First-principles data

- La$_{3}$Ni$_{2}$Rh$_{2}$Si$_{4}$ (Immm): DFT-r2SCAN ρλ along the worst axis 35.8 ×10⁻¹⁶ Ω m²
- Ba$_{3}$Mg$_{4}$Sn$_{4}$ (Immm): DFT-r2SCAN ρλ along the worst axis 602 ×10⁻¹⁶ Ω m²
- Mg$_{2}$TiFeRh$_{4}$ (P4/mmm): DFT-r2SCAN ρλ along the worst axis 29.1 ×10⁻¹⁶ Ω m², spin polarization of the current 42 %
- YRu$_{2}$Ge$_{2}$ (I4/mmm): DFT-r2SCAN ρλ along the worst axis 19.3 ×10⁻¹⁶ Ω m²
- La$_{3}$Rh$_{3}$Ga (Cmcm): DFT-r2SCAN ρλ along the worst axis 43.0 ×10⁻¹⁶ Ω m²
- SrAgZn (Pnma): DFT-r2SCAN ρλ along the worst axis 23.8 ×10⁻¹⁶ Ω m²
- Ti$_{4}$WC$_{5}$ (R-3m): DFT-r2SCAN ρλ along the worst axis 21.0 ×10⁻¹⁶ Ω m²
- Hf$_{2}$NiAs$_{2}$ (P6$_{3}$/mmc): DFT-r2SCAN ρλ along the worst axis 48.9 ×10⁻¹⁶ Ω m²
- BaAgAuBi2 (P21/m): r²SCAN+rVV10 ρλ along the worst axis 55.5 ×10⁻¹⁶ Ω m²
- Cu$_{2}$Al$_{3}$ (P-3m1): DFT-r2SCAN ρλ along the worst axis 15.5 ×10⁻¹⁶ Ω m²
- Ba$_{2}$AuIn (P2$_{1}$/m): DFT-r2SCAN ρλ along the worst axis 206 ×10⁻¹⁶ Ω m²
- TiCuSi2 (I4/mmm): DFT-r2SCAN ρλ along the worst axis 23.5 ×10⁻¹⁶ Ω m²
- LaPdCuP$_{2}$ (I-4m2): DFT-r2SCAN ρλ along the worst axis 27.2 ×10⁻¹⁶ Ω m²
- La$_{3}$Ge (Pnma): DFT-r2SCAN ρλ along the worst axis 73.1 ×10⁻¹⁶ Ω m², spin polarization of the current 21 %
- YSc$_{2}$HfN$_{4}$ (P2/m): DFT-r2SCAN ρλ along the worst axis 18.5 ×10⁻¹⁶ Ω m²
- La$_{2}$RhZn$_{5}$ (Cmcm): DFT-r2SCAN ρλ along the worst axis 32.2 ×10⁻¹⁶ Ω m²
- Mn$_{2}$Fe$_{3}$Al$_{3}$ (Immm): DFT-r2SCAN ρλ along the worst axis 39.6 ×10⁻¹⁶ Ω m²
- Ag5In2Sn (I4/mmm): DFT-r2SCAN ρλ along the worst axis 13.3 ×10⁻¹⁶ Ω m²
- Ba2Ni5Ga4 (Fmmm): DFT-r2SCAN ρλ along the worst axis 31.4 ×10⁻¹⁶ Ω m², spin polarization of the current 11 %
- La$_{2}$AsS (P4/mmm): r²SCAN+rVV10 ρλ along the worst axis 20.9 ×10⁻¹⁶ Ω m²
- Pd$_{4}$Si (P4/nbm): DFT-r2SCAN ρλ along the worst axis 12.5 ×10⁻¹⁶ Ω m²
- LaPtCu4 (P-6m2): DFT-r2SCAN ρλ along the worst axis 20.6 ×10⁻¹⁶ Ω m²
- Mn$_{2}$CoRu (Imm2): DFT-r2SCAN ρλ along the worst axis 42.3 ×10⁻¹⁶ Ω m²
- Ti$_{2}$Pd$_{2}$InAl (P-6m2): DFT-r2SCAN ρλ along the worst axis 26.4 ×10⁻¹⁶ Ω m²